According to HSE06 hybrid DFT, In₂Ga₂P₃As(112̄0) (#156) (film thickness 8.0 Å) has an electron affinity of 3.49 eV. According to DFT (PBEsol), AsTe₂(112̄0) (#164) (film thickness 14.5 Å) has a surface energy per unit area of 0.35 J/m².